First-principles data

When the cubic GaAs(100)/trigonal CaZn2As2(10-11) heterointerface, coincidence cell 3 is calculated with r²SCAN+rVV10 with HSE06 band edges, the valence band offset of GaAs with respect to CaZn2As2 is -0.184 eV and the conduction band offset of GaAs with respect to CaZn2As2 is -0.0922 eV.

When the cubic GaSb(110)/rhombohedral SrCN2(11-20) heterointerface is calculated with r²SCAN+rVV10 with HSE06 band edges, the valence band offset of GaSb with respect to SrCN2 is 2.54 eV and the conduction band offset of GaSb with respect to SrCN2 is -1.25 eV.